Calculated properties

compound	space group	case	theory	remark	result
Nb2W2S7Se	#1	neutral Se on the W site (Se_W) (next to 5 S and 1 Se), 24-atom cell	LDA	-	DOS within ~0.4 eV of E_F 0.367 states/eV per atom
ScCuIn	#194	-	r2SCAN+SOC	-	DOS within ~0.4 eV of E_F 0.649 states/eV per atom
Ba2Ag4InSn3	C222	Al substituting for Sn (5-fold site), 1 in 9	LDA	-	DOS within ~0.4 eV of E_F 0.511 states/eV per atom
SrPt5	P6/mmm	neutral Ar interstitial, 36-atom cell	rMS-RPBEl	-	DOS within ~0.4 eV of E_F 0.663 states/eV per atom
BaPt4In	#216	Eu dopant on a Ba site (Eu_Ba), 1 in 4	PBEsol	-	DOS within ~0.4 eV of E_F 0.650 states/eV per atom; spin polarization near the Fermi level 43.15 %; net spin magnetization integrated over the cell 6.527 μ_B; maximum spin magnetic moment on a single atom 6.589 μ_B
Sc5Sb4Bi	#71	neutral Sc-site vacancy (V_Sc) (site 1 of 3), 30-atom cell	r2SCAN+SOC	-	DOS within ~0.4 eV of E_F 0.305 states/eV per atom
MoNiP	#62	Cr dopant on a Mo site (Cr_Mo), 1 in 8	vdW-DF-cx	-	DOS within ~0.4 eV of E_F 0.747 states/eV per atom; spin polarization near the Fermi level 3.73 %; net spin magnetization integrated over the cell 2.808 μ_B; maximum spin magnetic moment on a single atom 2.233 μ_B
Ba2Pt4Ga3Sb	#21	La dopant on a Ba site (La_Ba), 1 in 6	SCAN+rVV10	-	DOS within ~0.4 eV of E_F 0.385 states/eV per atom
Sc2Pd8Te	P4/mmm	-	PBEsol	-	DOS within ~0.4 eV of E_F 0.295 states/eV per atom
Ni5InTe	P4/mmm	I substituting for Te, 1 in 4	HSE12s	doubtful: it relaxed to a cell whose proportions differ from the given one's by over 8%	DOS within ~0.4 eV of E_F 0.372 states/eV per atom
1T-platinum ditelluride	-	-	TASK	-	DOS within ~0.4 eV of E_F 0.338 states/eV per atom
TiMo3	#225	Sc dopant on a Ti site (Sc_Ti), 1 in 8	LDA	-	DOS within ~0.4 eV of E_F 0.840 states/eV per atom
Sr3Ga3Al2	P21/m	neutral Ga-on-Al antisite, 32-atom cell	r2SCAN	-	DOS within ~0.4 eV of E_F 0.332 states/eV per atom
TiIr2	#12	Pt dopant on an Ir site (Pt_Ir) (next to 7 Ir and 5 Ti), 1 in 24	r2SCAN	-	DOS within ~0.4 eV of E_F 0.557 states/eV per atom
Ag2CuSnSe4	#121	neutral Cu on the Ag site (Cu_Ag), 32-atom cell	HISS	-	DOS within ~0.4 eV of E_F 0.423 states/eV per atom
BaSrMg4	F-43m	neutral H interstitial, 24-atom cell	HSE06	-	DOS within ~0.4 eV of E_F 0.654 states/eV per atom
VPt3	#221	Mg dopant on a Pt site (Mg_Pt), 1 in 24	PBEsol	-	DOS within ~0.4 eV of E_F 0.963 states/eV per atom; spin polarization near the Fermi level 71.81 %; net spin magnetization integrated over the cell 11.47 μ_B; maximum spin magnetic moment on a single atom 1.521 μ_B
SrScPd2Al	#119	neutral Sr self-interstitial (Sr_i), 25-atom cell	HISS	-	DOS within ~0.4 eV of E_F 0.521 states/eV per atom
Hf3ZrSb2As2	#156	neutral As self-interstitial (As_i), 32-atom cell	HISS	-	DOS within ~0.4 eV of E_F 0.306 states/eV per atom
Ti3Cu	#221	Ta dopant on a Ti site (Ta_Ti), 1 in 24	r2SCAN	-	DOS within ~0.4 eV of E_F 1.358 states/eV per atom
Sr5BiAs2	I4/mcm	neutral Sr vacancy (3-fold site), 32-atom cell	PBEsol	-	DOS within ~0.4 eV of E_F 0.259 states/eV per atom
CaNi4Au8	C2/m	Cu substituting for Au (14-fold site), 1 in 16	PBEsol	-	DOS within ~0.4 eV of E_F 0.750 states/eV per atom
Sr2MgPd4Si3	P-4m2	neutral Mg-on-Si antisite (5-fold site), 40-atom cell	r2SCAN	-	DOS within ~0.4 eV of E_F 0.466 states/eV per atom
TiTaNbRh	#99	-	LDA	-	DOS within ~0.4 eV of E_F 0.831 states/eV per atom
MnRh2TeO8	#10	neutral Rh-site vacancy (V_Rh), 24-atom cell	HSE06	-	DOS within ~0.4 eV of E_F 0.052 states/eV per atom; spin polarization near the Fermi level 88.15 %; net spin magnetization integrated over the cell 3 μ_B; maximum spin magnetic moment on a single atom 2.815 μ_B
Au3Cu	#59	Hg dopant on an Au site (Hg_Au) (site 2 of 2), 1 in 24	HSE06	-	DOS within ~0.4 eV of E_F 0.243 states/eV per atom
Sc3Rh4Ga	#166	Si dopant on a Ga site (Si_Ga), 1 in 4	r2SCAN	-	DOS within ~0.4 eV of E_F 0.379 states/eV per atom
Mo2P3	P-6m2	As substituting for P (6-fold site), 1 in 21	r2SCAN-L	-	DOS within ~0.4 eV of E_F 0.221 states/eV per atom
TaPdZn2	#123	neutral Pd-site vacancy (V_Pd), 32-atom cell	HSE06	-	DOS within ~0.4 eV of E_F 0.346 states/eV per atom
Ga2AlN2P	#156	neutral N-site vacancy (V_N) (next to 3 Al and 1 Ga), 24-atom cell	TPSS	-	DOS within ~0.4 eV of E_F 0.172 states/eV per atom
Ta6MnFeIr8	#71	-	PBEsol	-	DOS within ~0.4 eV of E_F 0.668 states/eV per atom; spin polarization near the Fermi level -0.92 %; maximum spin magnetic moment on a single atom 1.437 μ_B; enthalpy of mixing ΔH_mix from the Cmmm end members Ta3MnIr4 and Ta3FeIr4 -1.133 meV/atom
BaCuZnAl	R3m	-	r2SCAN	-	DOS within ~0.4 eV of E_F 0.525 states/eV per atom